crystal  space group  system  method  result
VMnCo4Ga2  R-3m  R-3m order with 100% unlike pairs  DFT (PBEsol)  lattice parameter a 4.006 Å; cell parameter along the c axis 19.61 Å; ρ 8.796 g/cm3; average nearest-neighbor distance ⟨d_NN⟩ 2.430 Å
tetragonal cobalt copper oxide CoCuO₄  I4₁md  at 8 GPa  DFT (PBEsol)  lattice parameter a 5.985 Å; cell parameter along the c axis 5.802 Å; ρ 5.958 g/cm3; average nearest-neighbor distance ⟨d_NN⟩ 1.817 Å; shortest Cu nearest-neighbour distance 1.841 Å; distance from copper to the furthest atom in its first coordination sphere 1.925 Å
In3Te2  R-3m  at 1 GPa  r2SCAN meta-GGA  lattice parameter a 4.338 Å; cell parameter along the c axis 27.74 Å; ρ 6.608 g/cm3; average nearest-neighbor distance ⟨d_NN⟩ 3.066 Å; shortest In nearest-neighbour distance 3.042 Å; distance from indium to the furthest atom in its first coordination sphere 3.163 Å
hexagonal palladium bismuth telluride Pd₂BiTe  P6̄m2  uniaxial [11̄00] strain of +2.4%  r2SCAN meta-GGA  lattice parameter a 4.309 Å; cell parameter along the c axis 5.662 Å; ρ 10.22 g/cm3; average nearest-neighbor distance ⟨d_NN⟩ 2.827 Å; shortest Te nearest-neighbour distance 2.833 Å; distance from tellurium to the furthest atom in its first coordination sphere 2.851 Å